Calculated properties

Sr3InO in P63/mmc by DFT (PBEsol) => elastic stiffness constant C33 84.02 GPa, elastic stiffness constant C44 1.94 GPa, Poisson's ratio νH in the Hill approximation 0.359
Ca3In3PdSn2 in #189 by DFT (PBEsol) => elastic stiffness constant C33 87.58 GPa, elastic stiffness constant C44 44.38 GPa, Poisson's ratio νH in the Hill approximation 0.250, polycrystalline longitudinal sound velocity 4.033 km s⁻¹, transverse sound velocity vt of the polycrystalline aggregate 2.329 km s⁻¹, θD from elastic constants 264.7 K